{"compound": "bare monoclinic-phase HfO₂ (001) substrate", "system": "surface O atom (bonded to 4 Hf; 2.8 Å below the adsorbate-free surface's top heavy atom) beside reacted acetic acid (split into C2H3O (on Hf and O) and OH (on Hf)), coverage 0.95 per nm²", "method": "r2SCAN on r2SCAN+rVV10 geometries", "remark": "the surface is metastable, as it has a lower form; other products may be lower", "ground-state Bader charge of O [e]": -1.35, "Bader atomic charge q(O) in the core-hole final state, hole charge counted [e]": -0.82}
{"compound": "reaction Co(CH3C(CH2)CH3)(tmeda)Cl* → Co(tmeda)Cl* + CH3C(CH2)CH3* on Al/Co-terminated CoAl(110)", "system": "tmeda: tetramethylethylenediamine", "method": "harmonic transition-state theory on RPBE//rev-vdW-DF2", "remark": "the barrier may be far too high, as the path may not begin at the reactant's lowest pose; no saddle, as the path falls straight to the products; further bonds break past the saddle", "log10(k_rev/s⁻¹) at 300 °C, per site at unit coverages": -0.3}
{"compound": "pristine GaAs(001) c(4×4)β", "system": "reaction 2 As (top layer) → As2(g) + a dimer vacancy (desorption of a group V dimer) at the two atoms of one dimer (bare As and bare As), the dimer is the middle one of its block, 1.28 nm² cell", "method": "RPBE//r2SCAN+rVV10", "remark": "not checked against measurements; for the first to leave a perfect terrace", "reaction energy including product desorption [eV]": 3.61}
{"compound": "bridged organosilica glass (SiCOH) with 25% CH₂ and 75% O bridges (simulated as Si₃₂C₁₆O₄₈H₃₂)", "system": "reaction Si-C + HF → Si-F + H-C of one molecule with one Si-C bond, at one 1.85 Å bond picked as typical, with the attacked Si bonded to 2 O and 2 C, and the leaving C to 2 H and 2 Si at angles of 105°, 109° and 118° to the bond", "method": "rev-vdW-DF2 on r2SCAN+rVV10 geometries", "remark": "not checked against measurements; the glass is a bond-switching model", "insertion energy of the intact molecule from the gas phase to a site beside the bond in the empty glass [eV]": -0.49}